Calculated properties

r2SCAN meta-GGA gives interstitial Cu in ferroelectric LiTaO3 [R3c] (remark: the guest may have taken a host atom's site) a QTAIM charge of the Cu atom with the defect in the +3 charge state of 1.47 e, a QTAIM charge of the Cu atom with the defect in the +2 charge state of 1.25 e and a QTAIM charge of the Cu atom with the defect in the +1 charge state of 0.80 e.